{"compound": "CdGa4", "space_group": "I4/m", "method": "r2SCAN+rVV10", "formation energy from the elements [eV per atom]": 0.13}
{"compound": "cubic cobalt(II) oxide", "space_group": "Fm-3m, no. 225", "experiment": "formation enthalpy = -239.3 kJ/mol (cubic, 298 K)", "method": "HSE06 hybrid DFT", "formation energy from the elements [eV per atom]": -1.46}
{"compound": "Ni4TiGeRe4Te2O28", "space_group": "P312, no. 149", "method": "r2SCAN+U+rVV10", "formation energy from the elements [eV per atom]": -1.67}
{"compound": "BaSm2PtO5", "space_group": "P4/mbm", "method": "r2SCAN meta-GGA", "formation energy from the elements [eV per atom]": -2.92}
{"compound": "Mg7Be16N15", "space_group": "P-1", "method": "SCAN", "formation energy from the elements [eV per atom]": -1.18}
{"compound": "In3Pt3Ni2Zr5Sb2", "space_group": "C2, no. 5", "method": "r2SCAN meta-GGA", "formation energy from the elements [eV per atom]": -0.89}
{"compound": "Ga2GeO5", "space_group": "C2/c", "method": "r2SCAN meta-GGA", "formation energy from the elements [eV per atom]": -1.94}
{"compound": "SnNaP", "space_group": "P63mc, no. 186", "method": "r2SCAN+rVV10", "formation energy from the elements [eV per atom]": -0.39}
{"compound": "GaNiCo5Fe3Si2", "space_group": "Pmn21, no. 31", "method": "r2SCAN meta-GGA", "formation energy from the elements [eV per atom]": -0.35}
{"compound": "VF3", "space_group": "R-3c", "experiment": "formation enthalpy = -1297 kJ/mol (298.15 K)", "method": "r2SCAN+U", "formation energy from the elements [eV per atom]": -3.19}
{"compound": "V2W10N13", "space_group": "I4/mmm", "method": "r2SCAN meta-GGA", "formation energy from the elements [eV per atom]": -0.59}
{"compound": "Zn3IrCa", "space_group": "P4/nmm, no. 129", "method": "r2SCAN meta-GGA", "formation energy from the elements [eV per atom]": -0.36}
{"compound": "WVCa2O6", "space_group": "P21/c, no. 14", "method": "r2SCAN+U", "formation energy from the elements [eV per atom]": -2.85}
{"compound": "SnLa3N", "space_group": "Cmcm, no. 63", "method": "r2SCAN meta-GGA", "formation energy from the elements [eV per atom]": -1.03}
{"compound": "PtFeP6", "space_group": "Pn-3, no. 201", "method": "r2SCAN meta-GGA", "formation energy from the elements [eV per atom]": -0.52}
{"compound": "AlInBa2O5", "space_group": "I4/mmm, no. 139", "method": "HSE06 hybrid DFT", "formation energy from the elements [eV per atom]": -2.58}
{"compound": "Sr2NiCu", "space_group": "Amm2", "method": "r2SCAN meta-GGA", "formation energy from the elements [eV per atom]": 0.02}
{"compound": "GaCdPtMg", "space_group": "P-3m1, no. 164", "method": "r2SCAN meta-GGA", "formation energy from the elements [eV per atom]": -0.59}
{"compound": "Y6Zr21C26", "space_group": "Fm-3m", "method": "r2SCAN meta-GGA", "formation energy from the elements [eV per atom]": -0.82}
{"compound": "Cd31Be7Ga2S40", "space_group": "P1", "method": "r2SCANh", "formation energy from the elements [eV per atom]": -0.86}
{"compound": "Bi8Ni6Sc6Y3CaK3Se3", "space_group": "P3m1, no. 156", "method": "r2SCAN+rVV10", "formation energy from the elements [eV per atom]": -0.97}
{"compound": "MnK2As2O6", "space_group": "P21, no. 4", "method": "r2SCAN+U", "formation energy from the elements [eV per atom]": -1.84}
{"compound": "LiBiO3", "space_group": "R-3", "method": "r2SCAN+rVV10", "formation energy from the elements [eV per atom]": -1.35}
{"compound": "In2MgK2Cs2As4", "space_group": "Pccm, no. 49", "method": "r2SCAN+rVV10", "formation energy from the elements [eV per atom]": -0.66}